Calculated properties

Crystal, Symmetry, Functional, Absorption cross section per unit volume of a small sphere in water from 400 to 700 nm [μm²/μm³], Absorption cross section per unit volume of a small sphere in water from 700 to 1350 nm [μm²/μm³]
CaCu2Au4, No. 139, r2SCAN meta-GGA, 24, 4.0